DFT results

Calculations on monoclinic Ba2Cu3AgO4 in C2/m ([010] axis strained uniaxially by +2%) with r2SCAN yield a frequency of the lowest Γ-point optical mode (negative values denote imaginary frequencies) of 31.07 1/cm, an average high-frequency dielectric constant of 5.481 and a zero-frequency electronic refractive index (directional average) of 2.341.